Sc4TaCd5 (space group P4/mmm) by MACE-MPA-0 (machine-learned potential) → C11 69.72 GPa, C12 75.28 GPa, C13 65.93 GPa, C33 92.07 GPa, C44 64.09 GPa
NiCl3 (space group R-3) by vdW-DF2 → C11 39.93 GPa, C12 37.48 GPa, C13 9.68 GPa, C33 27.92 GPa, C44 0.10 GPa, maximum site-projected spin moment 0.792 μB
NbPt2 (space group Fd-3m) by DFT-PBEsol (remark: doubtful: two programs disagree under PBEsol) → C11 390.9 GPa, polycrystalline Poisson's ratio ν (Hill average) 0.292, longitudinal sound speed in the polycrystalline material 5.177 km s⁻¹
AuAgPd2In2 (space group P3m1) by PET-OMat-S (machine-learned potential) → C11 158.5 GPa, C12 99.31 GPa, C13 74.02 GPa, C33 159.2 GPa, C44 17.01 GPa
Rb3AlF6 (space group I4/m) by DFT-PBEsol (remark: doubtful: the cell is unstable against strain in DFT) → C11 54.07 GPa, C12 30.99 GPa, C13 24.81 GPa, C33 82.42 GPa, C44 -34.05 GPa
Ba5Bi2O2 (space group P4/mmm) by SevenNet-0 (machine-learned potential) → C11 44.37 GPa, C12 44.85 GPa, C13 23.88 GPa, C33 48.37 GPa, C44 10.10 GPa
Li3BiTe4 (space group I4/mmm) by PET-MAD-S 1.6 (machine-learned potential) → C11 71.13 GPa, C12 12.33 GPa, C13 12.39 GPa, C33 48.69 GPa, C44 -6.94 GPa
ZnIn2GeO6 (space group P-3m1) by SevenNet-l3i5+D3(BJ) (machine-learned potential) (remark: doubtful: the cell is unstable against strain in DFT) → C11 155.7 GPa, C12 114.5 GPa, C13 37.98 GPa, C33 60.62 GPa, C44 -16.29 GPa
MoNb9 (space group P4/mmm) by SevenNet-l3i5 (machine-learned potential) → C11 233.3 GPa, C12 155.5 GPa, C13 152.1 GPa, C33 230.1 GPa, C44 -5.22 GPa
ZrMoSi2C4 (space group P3m1) by PET-OMat-S (machine-learned potential) → C11 295.4 GPa, C12 103.1 GPa, C13 110.3 GPa, C33 365.1 GPa, C44 -34.04 GPa
InSnSb (space group F-43m) by PET-OMAD-S (machine-learned potential) (remark: doubtful: the cell is unstable against strain in DFT) → C11 39.08 GPa, C12 47.27 GPa, C44 -4.63 GPa
Ti2CrN (space group R3m) by MACE-MPA-0 (machine-learned potential) → C11 -0.66 GPa, C12 403.1 GPa, C13 75.03 GPa, C33 232.8 GPa, C44 2.08 GPa
Ag2PtF6 (space group P-3m1) by SCAN (remark: doubtful: the cell is unstable against strain in DFT) → C11 94.02 GPa, C12 64.31 GPa, C13 51.99 GPa, C33 61.87 GPa, C44 1.27 GPa
PtAl3 (space group P63/mmc) by SevenNet-l3i5 (machine-learned potential) (remark: doubtful: the cell is unstable against strain in DFT) → C11 126.8 GPa, C12 196.7 GPa, C13 82.01 GPa, C33 195.5 GPa, C44 4.75 GPa
Nb6MnMg (space group Pm-3) by hybrid DFT (HSE06) → C11 320.3 GPa, C12 106.0 GPa, C44 -32.50 GPa
NbMnPtAl (space group F-43m) by MACE-MPA-0 (machine-learned potential) (remark: doubtful: the cell is unstable against strain in DFT) → C11 148.5 GPa, C12 154.0 GPa, C44 72.10 GPa